| Formula | Space group | Functional | Optical dielectric constant calculated with r2SCAN | expt. |
|---|---|---|---|---|
| YInS$_2$ | R$\bar{3}$m | r²SCAN | 7.65 | - |
| chalcopyrite ZnGeP$_2$ | - | r²SCAN | 10.55 | electronic permittivity = 10.07 (chalcopyrite) |
| AgAuAl$_2$O$_4$ | P$\bar{6}$m2 | r²SCAN | 6.47 | - |
| Tl$_2$ZrTe$_3$ | P2$_1$/m | r²SCAN | 15.30 | - |
| Ag3SbS4 | Pmn21 | r²SCAN | 7.95 | - |
| TaNb$_2$O$_6$ | P2$_1$/c | r²SCAN | 12.33 | - |
| Rb2Cu2ZrS4 | P42/mcm | r²SCAN | 4.83 | - |
| Rb$_2$ZnSnTe$_4$ | I$\bar{4}$2m | r²SCAN | 6.22 | - |
| C$_2$H$_2$N$_6$ | P2$_1$/c | r²SCAN | 2.63 | - |
| Mg$_2$CdZn$_2$S$_5$ | Cm | r²SCAN | 4.67 | - |
| LuCuW$_2$O$_8$ | P2/c | r²SCAN | 6.43 | - |
| K$_3$Si(NO$_3$)F$_6$ | P6$_3$/mmc | r²SCAN | 2.08 | - |
| enargite-type Cu$_3$PSe$_4$ | - | r²SCAN | 12.52 | - |
| Sr$_3$(AsO$_4$)$_2$ | R$\bar{3}$m | r²SCAN | 3.13 | - |
| NaBa$_3$NbO$_6$ | R$\bar{3}$c | r²SCAN | 4.00 | - |
| Ba$_2$HfS$_4$ | I4/mmm | r²SCAN | 6.15 | - |
| LiSi$_3$P$_3$ | Pbam | r²SCAN | 9.19 | - |
| N$_3$S$_3$F$_3$ | R$\bar{3}$ | r²SCAN | 2.63 | - |
| RbAlO$_2$ | Fd$\bar{3}$m | r²SCAN | 2.66 | - |
| ZnInAsTe | R3m | r²SCAN | 10.36 | - |
| Li4Sn3O8 | R-3m | r²SCAN | 3.27 | - |
| Hg$_3$Al$_2$Se$_6$ | C2 | r²SCAN | 7.58 | - |
| Sc2Ge3O9 | P63/mcm | r²SCAN | 3.53 | - |
| ScP$_3$O$_9$ | Cc | r²SCAN | 2.62 | - |